Formula & Symmetry & Case & Theory & Remark & Lattice thermal conductivity at 300 K (with only the defect's mass change) [W/(m K)] \\
\hline
3C-SiC & F-43m & Co on Si's site, charge +1, no free-carrier scattering, 1e20 defects/cm³ & r2SCAN + T-matrix and Boltzmann transport & this method missed its lab check on dopants that give free carriers; may not be converged in the phonon mesh & 310 \\